With HSE06, we obtain for tetragonal Ba2CuTeO6 in I4/mmm, no. 139 a computed band gap of 2.97 eV.